crystal, space group, method, real part of the relative permittivity at 633 nm, ε″(633 nm)
ZrTiCo, "P2_1/m, #11", r2SCAN, 1.4, 22
BaAl2Ge2, "I4/mmm, #139", r2SCAN, 3.1, 19
ScAg3Zn4, "P4/mmm, #123", r2SCAN, -4.1, 15
CaAsP2, "P-1, #2", r2SCAN, 14, 7.0
CoRhTe6, R-3, r2SCAN, -0.55, 30
Y3Rh2Sn, P4/mmm, r2SCAN, 0.94, 15
Ti2NbGe, "P4/mmm, #123", r2SCAN, 1.9, 26
Ca4GeSb, P4/mmm, r2SCAN, 8.6, 3.7
Mg4NiGa, "C2/c, #15", r2SCAN, -15, 22
La2ScAg3Sn4, "P-4m2, #115", r2SCAN, 3.4, 23
Sr3Pd2Ag4, "C2/m, #12", r2SCAN, -2.6, 14
Y4Bi3Se, Cmmm, r2SCAN+rVV10, 10, 10
BaLaCl4, "C2/c, #15", r2SCAN+rVV10, 2.5, 2.9
CaTiIr2, P4/mmm, r2SCAN, 5.1, 16
Mg3RhGa4, C2/m, r2SCAN, -6.6, 23
ZrPd6Cu, "P4/mmm, #123", r2SCAN, 10, 27
AgICl, "C2/m, #12", r2SCAN+rVV10, -5.1, 3.5
CaLaIrCu, "Amm2, #38", r2SCAN, 1.3, 18
YCoAl5, "P4/mmm, #123", r2SCAN, 4.7, 19
YAu8Ga2, C2/m, r2SCAN, -13, 22
AgSb2Se4, C2/m, r2SCAN+rVV10, 20, 8.0
Ti2CuZn, P4/mmm, r2SCAN, -0.97, 20
BaCaGa2Al2, P-3m1, r2SCAN, -1.5, 12
CsTlPb, Cm, r2SCAN, 7.6, 11
ordered Hf0.8Zr0.2Zn, "P4/mmm, #123", r2SCAN, 6.1, 27
LaZn2Sn2, "Cmcm, #63", r2SCAN, -2.4, 25
Y3HfRu4, "P4/mmm, #123", r2SCAN, -0.75, 14
LaFe2Si2, "I4/mmm, #139", r2SCAN, 4.6, 18
HfAu2, "I4/mmm, #139", r2SCAN, 9.9, 14
SrMg2PtGa, "I4mm, #107", r2SCAN, -12, 10
Y4InAsTe2, "P2/m, #10", r2SCAN+rVV10, 4.5, 8.6
Sr4AuSb2, "R-3m, #166", r2SCAN+rVV10, 7.7, 7.2